Simulation summary

## ordered InP0.6As0.4(11-20) surface (space group R-3m, #166), 7.8-Å-thick slab
BEEF-vdW results
work function: 4.97 eV